compound; system; method; remark; result
an isolated pair of neutral Al and Se atoms; lowest electronic state found, relative to the separate atoms; scalar-relativistic r2SCAN; "not checked against measurements; the basis may hold a barely bound electron too tightly"; interaction energy ΔE_int at 0.6 Å 520.3 eV
an isolated pair of neutral Co and Tl atoms; lowest electronic state found, relative to the separate atoms; scalar-relativistic CCSD(T); "not checked against measurements; lacks spin-orbit coupling, which matters here"; "interaction energy ΔE_int at 2.2 Å -0.394 eV; interaction energy ΔE_int at 2.4 Å -1.029 eV"
an isolated pair of neutral K atoms; lowest electronic state found, relative to the separate atoms; scalar-relativistic PBE0; not checked against measurements; "interaction energy ΔE_int at 3 Å -0.044 eV; interaction energy ΔE_int at 3.25 Å -0.272 eV"
two-atom system of uncharged Sc and Fe in free space; most stable electronic state found, E = 0 for the dissociated atoms; scalar-relativistic CCSD(T); not checked against measurements; "interaction energy ΔE_int at 1.2 Å 16.88 eV; interaction energy ΔE_int at 1.3 Å 8.621 eV"
an isolated pair of neutral Mg and Ca atoms; lowest electronic state found, relative to the separate atoms; scalar-relativistic ωB97M-V; not checked against measurements; "interaction energy ΔE_int at 0.9 Å 104.4 eV; interaction energy ΔE_int at 1 Å 74.69 eV; interaction energy ΔE_int at 1.1 Å 52.77 eV; interaction energy ΔE_int at 1.2 Å 36.83 eV; interaction energy ΔE_int at 1.3 Å 25.89 eV; interaction energy ΔE_int at 1.4 Å 18.65 eV"
two-atom system of uncharged C and Co in free space; most stable electronic state found, E = 0 for the dissociated atoms; scalar-relativistic CCSD(T); not checked against measurements; "interaction energy ΔE_int at 0.1 Å 11471.1 eV; interaction energy ΔE_int at 0.125 Å 7986.5 eV; interaction energy ΔE_int at 0.15 Å 5808.7 eV; interaction energy ΔE_int at 0.2 Å 3312.8 eV; interaction energy ΔE_int at 0.25 Å 2033.9 eV; interaction energy ΔE_int at 0.3 Å 1330.8 eV"
two-atom system of uncharged Hf and Pt in free space; most stable electronic state found, E = 0 for the dissociated atoms; scalar-relativistic ωB97M-V; "not checked against measurements; lacks spin-orbit coupling, which matters here"; "interaction energy ΔE_int at 1.8 Å 0.325 eV; interaction energy ΔE_int at 2 Å -3.547 eV"
an isolated pair of neutral Ca and Lu atoms; lowest electronic state found, relative to the separate atoms; scalar-relativistic CCSD(T); not checked against measurements; "interaction energy ΔE_int at 0.45 Å 2597.2 eV; interaction energy ΔE_int at 0.5 Å 1848.1 eV; interaction energy ΔE_int at 0.6 Å 1007.3 eV; interaction energy ΔE_int at 0.7 Å 590.0 eV; interaction energy ΔE_int at 0.8 Å 355.6 eV; interaction energy ΔE_int at 0.9 Å 219.6 eV"
two-atom system of uncharged Ir and Bi in free space; most stable electronic state found, E = 0 for the dissociated atoms; scalar-relativistic Hartree-Fock; "not checked against measurements; lacks spin-orbit coupling, which matters here"; "interaction energy ΔE_int at 1.2 Å 166.7 eV; interaction energy ΔE_int at 1.3 Å 110.2 eV; interaction energy ΔE_int at 1.4 Å 73.30 eV; interaction energy ΔE_int at 1.5 Å 48.49 eV; interaction energy ΔE_int at 1.6 Å 31.62 eV; interaction energy ΔE_int at 1.8 Å 13.13 eV"
an isolated pair of neutral Cu and Ru atoms; lowest electronic state found, relative to the separate atoms; scalar-relativistic MP2; not checked against measurements; "interaction energy ΔE_int at 1.8 Å 1.214 eV; interaction energy ΔE_int at 2 Å -0.818 eV; interaction energy ΔE_int at 2.2 Å -1.585 eV"
an isolated pair of neutral Ar and Cd atoms; lowest electronic state found, relative to the separate atoms; scalar-relativistic Hartree-Fock; not checked against measurements; "interaction energy ΔE_int at 1.3 Å 44.34 eV; interaction energy ΔE_int at 1.4 Å 31.18 eV; interaction energy ΔE_int at 1.5 Å 22.01 eV; interaction energy ΔE_int at 1.6 Å 15.62 eV; interaction energy ΔE_int at 1.8 Å 8.078 eV; interaction energy ΔE_int at 2 Å 4.387 eV"
two-atom system of uncharged Rh and Xe in free space; most stable electronic state found, E = 0 for the dissociated atoms; scalar-relativistic Hartree-Fock; not checked against measurements; "interaction energy ΔE_int at 2.4 Å 1.646 eV; interaction energy ΔE_int at 2.6 Å 0.906 eV"
two-atom system of uncharged Ar and Tl in free space; most stable electronic state found, E = 0 for the dissociated atoms; scalar-relativistic Hartree-Fock; not checked against measurements; "interaction energy ΔE_int at 0.7 Å 700.2 eV; interaction energy ΔE_int at 0.8 Å 425.5 eV; interaction energy ΔE_int at 0.9 Å 268.3 eV"
an isolated pair of neutral B and W atoms; lowest electronic state found, relative to the separate atoms; scalar-relativistic Hartree-Fock; "not checked against measurements; lacks spin-orbit coupling, which matters here"; "interaction energy ΔE_int at 0.7 Å 192.0 eV; interaction energy ΔE_int at 0.8 Å 114.1 eV; interaction energy ΔE_int at 0.9 Å 68.88 eV; interaction energy ΔE_int at 1 Å 42.52 eV; interaction energy ΔE_int at 1.1 Å 26.35 eV; interaction energy ΔE_int at 1.2 Å 16.54 eV"
two-atom system of uncharged Mg and Ba in free space; most stable electronic state found, E = 0 for the dissociated atoms; scalar-relativistic r2SCAN; not checked against measurements; "interaction energy ΔE_int at 3 Å 0.201 eV; interaction energy ΔE_int at 3.25 Å -0.016 eV; interaction energy ΔE_int at 3.5 Å -0.080 eV"
an isolated pair of neutral N and Hf atoms; lowest electronic state found, relative to the separate atoms; scalar-relativistic LDA; "not checked against measurements; lacks spin-orbit coupling, which matters here"; "interaction energy ΔE_int at 1.4 Å -3.578 eV; interaction energy ΔE_int at 1.5 Å -5.936 eV"
two-atom system of uncharged P and Sn in free space; most stable electronic state found, E = 0 for the dissociated atoms; scalar-relativistic r2SCAN; not checked against measurements; "interaction energy ΔE_int at 0.25 Å 8002.6 eV; interaction energy ΔE_int at 0.3 Å 5338.2 eV; interaction energy ΔE_int at 0.35 Å 3695.7 eV; interaction energy ΔE_int at 0.4 Å 2596.5 eV; interaction energy ΔE_int at 0.45 Å 1874.2 eV; interaction energy ΔE_int at 0.5 Å 1388.3 eV"
an isolated pair of neutral C and K atoms; lowest electronic state found, relative to the separate atoms; scalar-relativistic ωB97M-V; not checked against measurements; "interaction energy ΔE_int at 0.1 Å 8559.9 eV; interaction energy ΔE_int at 0.125 Å 6025.3 eV; interaction energy ΔE_int at 0.15 Å 4465.3 eV; interaction energy ΔE_int at 0.2 Å 2683.2 eV; interaction energy ΔE_int at 0.25 Å 1714.6 eV; interaction energy ΔE_int at 0.3 Å 1141.9 eV"
two-atom system of uncharged Ga and W in free space; most stable electronic state found, E = 0 for the dissociated atoms; scalar-relativistic LDA; "not checked against measurements; lacks spin-orbit coupling, which matters here"; "interaction energy ΔE_int at 1.6 Å 9.513 eV; interaction energy ΔE_int at 1.8 Å 2.613 eV; interaction energy ΔE_int at 2 Å -0.659 eV; interaction energy ΔE_int at 2.2 Å -2.104 eV; interaction energy ΔE_int at 2.4 Å -2.784 eV"
two-atom system of uncharged Mg and Rh in free space; most stable electronic state found, E = 0 for the dissociated atoms; scalar-relativistic Hartree-Fock; not checked against measurements; "interaction energy ΔE_int at 1.1 Å 59.82 eV; interaction energy ΔE_int at 1.2 Å 38.82 eV; interaction energy ΔE_int at 1.3 Å 25.44 eV; interaction energy ΔE_int at 1.4 Å 16.95 eV; interaction energy ΔE_int at 1.5 Å 11.56 eV; interaction energy ΔE_int at 1.6 Å 7.808 eV"
an isolated pair of neutral F and Mg atoms; lowest electronic state found, relative to the separate atoms; scalar-relativistic Hartree-Fock; not checked against measurements; "interaction energy ΔE_int at 0.9 Å 47.82 eV; interaction energy ΔE_int at 1 Å 27.82 eV; interaction energy ΔE_int at 1.1 Å 14.43 eV; interaction energy ΔE_int at 1.2 Å 6.386 eV; interaction energy ΔE_int at 1.3 Å 1.660 eV; interaction energy ΔE_int at 1.4 Å -1.036 eV"
two-atom system of uncharged O and I in free space; most stable electronic state found, E = 0 for the dissociated atoms; scalar-relativistic ωB97M-V; not checked against measurements; interaction energy ΔE_int at 1.8 Å -2.378 eV
an isolated pair of neutral Ga and Kr atoms; lowest electronic state found, relative to the separate atoms; scalar-relativistic ωB97M-V; not checked against measurements; "interaction energy ΔE_int at 1.2 Å 58.46 eV; interaction energy ΔE_int at 1.3 Å 39.96 eV; interaction energy ΔE_int at 1.4 Å 27.49 eV; interaction energy ΔE_int at 1.5 Å 19.03 eV; interaction energy ΔE_int at 1.6 Å 13.27 eV; interaction energy ΔE_int at 1.8 Å 6.621 eV"
two-atom system of uncharged Mn and Se in free space; most stable electronic state found, E = 0 for the dissociated atoms; scalar-relativistic PBE0; not checked against measurements; interaction energy ΔE_int at 2 Å -2.423 eV
an isolated pair of neutral P and Sc atoms; lowest electronic state found, relative to the separate atoms; scalar-relativistic LDA; not checked against measurements; "interaction energy ΔE_int at 0.15 Å 10939.2 eV; interaction energy ΔE_int at 0.2 Å 6263.7 eV; interaction energy ΔE_int at 0.25 Å 3975.6 eV; interaction energy ΔE_int at 0.3 Å 2730.5 eV; interaction energy ΔE_int at 0.35 Å 1874.7 eV; interaction energy ΔE_int at 0.4 Å 1318.1 eV"
two-atom system of uncharged Ca and Ta in free space; most stable electronic state found, E = 0 for the dissociated atoms; scalar-relativistic MP2; "not checked against measurements; lacks spin-orbit coupling, which matters here"; "interaction energy ΔE_int at 1 Å 138.9 eV; interaction energy ΔE_int at 1.1 Å 89.50 eV; interaction energy ΔE_int at 1.2 Å 58.38 eV; interaction energy ΔE_int at 1.3 Å 38.38 eV; interaction energy ΔE_int at 1.4 Å 25.00 eV; interaction energy ΔE_int at 1.5 Å 16.25 eV"
an isolated pair of neutral Cl and Kr atoms; lowest electronic state found, relative to the separate atoms; scalar-relativistic CCSD(T); not checked against measurements; "interaction energy ΔE_int at 0.4 Å 2240.3 eV; interaction energy ΔE_int at 0.45 Å 1650.3 eV; interaction energy ΔE_int at 0.5 Å 1205.2 eV; interaction energy ΔE_int at 0.6 Å 679.3 eV; interaction energy ΔE_int at 0.7 Å 420.5 eV; interaction energy ΔE_int at 0.8 Å 277.0 eV"
two-atom system of uncharged Co and Cu in free space; most stable electronic state found, E = 0 for the dissociated atoms; scalar-relativistic CCSD(T); not checked against measurements; "interaction energy ΔE_int at 0.6 Å 631.2 eV; interaction energy ΔE_int at 0.7 Å 360.4 eV; interaction energy ΔE_int at 1.1 Å 48.87 eV; interaction energy ΔE_int at 1.2 Å 29.78 eV; interaction energy ΔE_int at 1.3 Å 18.47 eV; interaction energy ΔE_int at 1.5 Å 6.684 eV"
an isolated pair of neutral Br and Pt atoms; lowest electronic state found, relative to the separate atoms; scalar-relativistic PBE0; not checked against measurements; "interaction energy ΔE_int at 0.35 Å 9314.4 eV; interaction energy ΔE_int at 0.4 Å 6408.0 eV; interaction energy ΔE_int at 0.45 Å 4519.8 eV; interaction energy ΔE_int at 0.5 Å 3217.0 eV; interaction energy ΔE_int at 0.6 Å 1693.2 eV; interaction energy ΔE_int at 0.7 Å 963.9 eV"
two-atom system of uncharged Ge and In in free space; most stable electronic state found, E = 0 for the dissociated atoms; scalar-relativistic LDA; "not checked against measurements; the basis may hold a barely bound electron too tightly"; interaction energy ΔE_int at 0.45 Å 3214.5 eV
two-atom system of uncharged P and Co in free space; most stable electronic state found, E = 0 for the dissociated atoms; scalar-relativistic MP2; "not checked against measurements; far from CCSD(T), as second order isn't enough"; "interaction energy ΔE_int at 1.2 Å 16.80 eV; interaction energy ΔE_int at 1.3 Å 8.266 eV; interaction energy ΔE_int at 1.4 Å 2.776 eV; interaction energy ΔE_int at 1.5 Å -0.680 eV; interaction energy ΔE_int at 1.6 Å -2.704 eV"
two-atom system of uncharged Zn and Os in free space; most stable electronic state found, E = 0 for the dissociated atoms; scalar-relativistic ωB97M-V; not checked against measurements; "interaction energy ΔE_int at 0.8 Å 447.3 eV; interaction energy ΔE_int at 0.9 Å 267.9 eV"